Simulation summary

Compound, Symmetry, Case, Functional, ⁶⁹Ga quadrupolar coupling constant CQ [MHz], net unpaired spin inside the atomic Voronoi polyhedron [electrons]
beta-Ga2O3, No. 12, "Hg_Ga center, charge 0, spin 1/2, on the Ga site with 6 O at a mean 2.00 Å, about C1 symmetry, nucleus: Ga with 6 O at 1.94 to 2.04 Å, 3.13 Å from the atom with the most spin", r2SCAN on HSE06 geometries, -6.16, -0.001
wurtzite GaN, -, "Zn_Ga-Li_Ga pair, charge -1, spin 1, about Cs symmetry, nucleus: Ga with 4 N at 1.92 to 1.96 Å, 4.78 Å from the atom with the most spin, mean of 2 alike", r2SCAN on HSE06 geometries, 9.88, -0.006